Computed values

Formula	Symmetry	Theory	Formation energy [eV per atom]
hexagonal Li2AgNbO4	P-6m2, hexagonal	DFT (PBEsol)	-1.65